DFT results

## cubic Sr2RuH6 (Fm-3m, No. 225), +2% biaxial strain in the (001) plane
LDA results
energy relative to the unstrained structure: 3.304 meV/atom
mean in-plane stress (negative in compression): 2.396 GPa

## trigonal bismuth oxysulphide (P-3m1, No. 164), -1% biaxial strain in the (0001) plane
r2SCAN results
energy relative to the unstrained structure: 1.955 meV/atom
mean in-plane stress (negative in compression): -1.568 GPa

## monoclinic nickel diphosphide, +3% biaxial strain in the (010) plane
vdW-DF-cx results
energy relative to the unstrained structure: 20.63 meV/atom
mean in-plane stress (negative in compression): 7.190 GPa

## tetragonal MgCdPbZnSe4 (I-4, No. 82), +2% uniaxial strain along [110], other dimensions held
PBEsol results
energy relative to the unstrained structure: 1.988 meV/atom
uniaxial stress (tension positive): 1.122 GPa